DFT results

| compound | space group | system | method | WF [eV] |
|---|---|---|---|---|
| tetragonal CaRu2As2 (1 0 0) | I4/mmm | thickness t = 8.3 Å | PBEsol | 4.21 |
| orthorhombic Ru4Ni (0 1 0) | Immm | thickness t = 7.4 Å | optB86b-vdW | 5.20 |
| tetragonal Ti2Rh3 (0 0 1) | I4/mmm | thickness t = 22.4 Å | HSE12 | 4.14 |
| tetragonal U2Cu4As5 (1 0 1) | I4/mmm | thickness t = 3.9 Å | PBEsol | 4.72 |